Crystal; Case; Functional; I 5p share of the extra electron's orbital in the fragmented anion [%]; Root-mean-square radius of the extra electron's orbital in the fragmented anion [Å]
gaseous CH2I2; name: diiodomethane; ωB97M-V//ωB97X-D3(BJ); 99; 1.6